r²SCAN gives SrPdSe₂O₆ (C2/c, no. 15) a distance to the next valence band of 0.00 eV.

r²SCAN+rVV10 gives UPb₂Cs₂Te₆ (C2/m, no. 12) a distance to the next valence band of 0.04 eV.

r²SCAN predicts that MoMgSr₂O₆ (I4/m, no. 87) has a distance to the next valence band of 0.00 eV.

r²SCAN+rVV10 gives BeFrCl₃ (C2/m, no. 12) a distance to the next valence band of 0.00 eV.

r²SCAN+rVV10 gives AgDyPbCl₆ (P-31c, no. 163) a distance to the next valence band of 0.05 eV.

r²SCAN+rVV10 predicts that Nb2OTe4Cl10 (P-1) has a distance to the next valence band of 0.14 eV.

r²SCAN gives Ac2MgTiS6 (C2/m) a distance to the next valence band of 0.19 eV.

r²SCAN+rVV10 gives MgCs₂I₃Br (Immm, no. 71) a distance to the next valence band of 0.01 eV.

r²SCAN gives TlAlC₂O₆ (R-3, no. 148) a distance to the next valence band of 0.23 eV.

r²SCAN gives Ac₂N₂Se (C2/c, no. 15) a distance to the next valence band of 0.11 eV.

r²SCAN+rVV10 predicts that C₁₄H₁₂O₁₀Pb₂S₂ (P2₁/c, no. 14) has a distance to the next valence band of 0.00 eV.

r²SCAN+rVV10 predicts that Fr2TeBr4Cl2 (I4/mmm) has a distance to the next valence band of 0.78 eV.

r²SCAN gives IrPtRbO₆ (P312, no. 149) a distance to the next valence band of 0.19 eV.

r²SCAN+rVV10 predicts that UC₁₀O₂N₂H₁₀Cl₄ (P-1, no. 2) has a distance to the next valence band of 0.13 eV.

r²SCAN+rVV10 gives C₁₁H₁₂ClF₃N₂O₂RuS (P-1, no. 2) a distance to the next valence band of 0.00 eV.

r²SCAN gives Sc₂SrO₄ (Fd-3m, no. 227) a distance to the next valence band of 0.00 eV.